First-principles data

A (11-20)-oriented surface of ordered Ga$_{0.75}$Al$_{0.25}$As (P3m1) (d$_{slab}$ = 6.0 Å) was studied in PBEsol, where its theoretical band gap equals 0.8 eV. Measurements on Ga0.75Al0.25As (alloy, F-43m) find a band gap of 1.81 eV (film, 300 K, direct, reflectivity).
Within r²SCAN, ZrTaN$_{2}$ (C2/m) is found to have a theoretical band gap of 0.0 eV.